{"formula": "NaCuTe", "sg": "#194", "xc": "r2SCAN+rVV10", "ρ [g/cm3]": 5.09, "E_hull (compound itself excluded from the hull) [meV atom⁻¹]": 23, "E_coh [eV atom⁻¹]": 3.16}
{"formula": "Zn3AsTe2", "sg": "#9", "xc": "r2SCAN meta-GGA", "ρ [g/cm3]": 5.58, "E_hull (compound itself excluded from the hull) [meV atom⁻¹]": 100, "E_coh [eV atom⁻¹]": 2.32, "density of states at the Fermi level [per eV per atom]": 0.41}
{"formula": "Mg9W12(OH)2S24Br16", "sg": "#143", "xc": "r2SCAN meta-GGA", "ρ [g/cm3]": 5.30, "E_hull (compound itself excluded from the hull) [meV atom⁻¹]": 13, "E_coh [eV atom⁻¹]": 4.56}
{"formula": "MgAl3SnN5", "sg": "#82", "xc": "r2SCAN meta-GGA", "ρ [g/cm3]": 4.17, "E_hull (compound itself excluded from the hull) [meV atom⁻¹]": 79, "E_coh [eV atom⁻¹]": 5.07}